1. amorphous SiO₂ surface with an OH density of 4.1 nm⁻², reaction O-H* + butanal → O-(butanal·H)*, slab cell with a surface area of 1.45 nm²: r2SCAN+rVV10 (remark: one patch of a glass that a learned potential made; the slab has a lower form) length of the H-O bond created by the reaction, measured in the product 0.97 Å, length of the C-O bond created by the reaction, measured in the product 1.50 Å
2. amorphous TiO₂ surface with an OH density of 4.1 nm⁻², reaction O-H* + MoO2(acac)2 → O-MoO(OH)(acac)2* (MoO2(acac)2 = bis(acetylacetonato)dioxomolybdenum), slab cell with a surface area of 1.46 nm²: r2SCAN+rVV10 (remark: one patch of a glass that a learned potential made) length of the H-O bond created by the reaction, measured in the product 0.97 Å, length of the Mo-O bond created by the reaction, measured in the product 1.92 Å
3. amorphous WO3 with 4.1 OH per nm² (a model of tungsten's native oxide), reaction Ru(dmbd)(CO)3 → C9H9O3Ru* + H* (by C-H scission; Ru(dmbd)(CO)3 = tricarbonyl(2,3-dimethylbutadiene)ruthenium), 1.46 nm² cell: r2SCAN+rVV10 (remark: one patch of a glass that a learned potential made) length of the H-O bond created by the reaction, measured in the product 0.98 Å, length of the C-W bond created by the reaction, measured in the product 2.12 Å
4. amorphous HfO₂ surface with an OH density of 6.7 nm⁻², reaction C5H13O2Si* + H2 → C5H14O2Si + H* at a full inhibitor layer of trimethoxy(propyl)silane (bound by Si(nPr)(OMe)3 + H* → SiC5H13O2* + CH4O; 2.5 per nm²), slab cell with a surface area of 1.19 nm²: r2SCAN+rVV10 (remark: one patch of a glass that a learned potential made; the reference surface relaxed to a lower form) length of the H-O bond created by the reaction, measured in the product 0.96 Å
5. TiN(111), with a full layer of O in the places of the next N, and H on one O in three, carrying the product of O-H* + RuO4 → O* and (RuO4·H)*, reaction RuO3(OH)* + H2 → RuHO2(OH)2*, slab cell with a surface area of 0.93 nm²: r2SCAN+rVV10 (remark: the reference surface relaxed to a lower form) length of the H-O bond created by the reaction, measured in the product 0.97 Å, length of the Ru-H bond created by the reaction, measured in the product 1.55 Å
6. β-Si₃N₄(0001) surface with OH and NH densities of 6.0 and 6.0 nm⁻², respectively, reaction O-H* + MoO2Br2 → O-MoOBr2(OH)*, slab cell with a surface area of 1.50 nm²: r2SCAN+rVV10 (remark: the slab has a lower form) length of the H-O bond created by the reaction, measured in the product 0.99 Å, length of the Mo-O bond created by the reaction, measured in the product 1.87 Å